DFT results

compound & case & method & remark & result \\
\hline
amorphous Si3N4 film surface with NH2 and NH site densities of 4.3 and 4.3 nm⁻², respectively & reaction [C4H10O3Si]H* + Ru(EtCp)2 → [C4H10O3Si]Ru(EtCp)* + EtCpH (Ru(EtCp)2 = bis(ethylcyclopentadienyl)ruthenium) at a full inhibitor layer of butyltrihydroxysilane (bound by Si(nBu)(OH)3 + NH2* → SiC4H11O3* + NH3; 3.4 per nm²), less one molecule per cell,, A = 1.16 nm², P = 10 Pa & transition-state theory on HSE06-D3(BJ)//r²SCAN+rVV10 & not checked against measurements; its edge-sharing tetrahedra may be unusually reactive; one patch of a glass that a learned potential made; the reference layer relaxed to a lower form; the slab has a lower form; with estimated vibrations & Arrhenius activation energy of the reaction from the adsorbed state at 250 °C 2.44 eV; log10(k/s⁻¹) from the adsorbed state at 250 °C -10.6; lg(k_rev/s⁻¹), T = 250 °C 5.5; E_A (Arrhenius) for volatile product desorption at 250 °C 1.57 eV; log10 of the desorption rate constant of the gaseous product in s⁻¹ at 250 °C 3.3; log₁₀ of the forward reaction rate per surface site (s⁻¹) at 250 °C, back reaction ignored -13.4 \\
clean Cu(111) surface & reaction Zr(NMe2)4 → C8H23N4Zr* + H* (by C-H scission; Zr(NMe2)4 = tetrakis(dimethylamido)zirconium) at a full inhibitor layer of butanethiol (bound by BuSH → C4H9S* + ½ H2; 6.1 per nm²), less one molecule per cell,, A = 1.48 nm², P = 10 Pa & transition-state theory on r²SCAN+rVV10 & not checked against measurements; with estimated vibrations & Arrhenius activation energy of the reaction from the adsorbed state at 250 °C 2.72 eV; log10 of the prefactor of the reaction from the adsorbed state in s⁻¹ at 250 °C 10.7; log10(k/s⁻¹) from the adsorbed state at 250 °C -15.5; lg of the reactive collision probability at the surface at 250 °C -28.9 \\
clean W(110) surface & reaction Hf(NMe2)4 → C8H23HfN4* + H* (by C-H scission; Hf(NMe2)4 = tetrakis(dimethylamido)hafnium) at a full inhibitor layer of chlorotrimethylsilane (bound by SiMe3Cl → SiC3H9* + Cl*; 2.0 per nm²), A = 1.48 nm², P = 10 Pa & transition-state theory on rev-vdW-DF2//r²SCAN+rVV10 & not checked against measurements; the inhibitors move aside, over an unknown barrier; with estimated vibrations & Arrhenius activation energy of the reaction from the adsorbed state at 250 °C 0.77 eV; log10(k/s⁻¹) from the adsorbed state at 250 °C 1.1; lg of the reactive collision probability at the surface at 250 °C -11.1 \\
OH-terminated amorphous HfO2 (6.7 OH nm⁻²) & reaction O-H* + Hf(NEtMe)4 → O-Hf(NEtMe)3* + HNEtMe (Hf(NEtMe)4 = tetrakis(ethylmethylamido)hafnium) at a full inhibitor layer of bis(dimethylamino)dimethylsilane (bound by SiMe2(NMe2)2 + H* → SiC4H12N* + C2H7N; 1.7 per nm²), less one molecule per cell,, A = 1.19 nm², P = 10 Pa & transition-state theory on rev-vdW-DF2//r²SCAN+rVV10 & not checked against measurements; crowded by its periodic images; one patch of a glass that a learned potential made; other bonds change too; with estimated vibrations & Arrhenius activation energy of the reaction from the adsorbed state at 250 °C 0.13 eV; log10(k/s⁻¹) from the adsorbed state at 250 °C 8.1 \\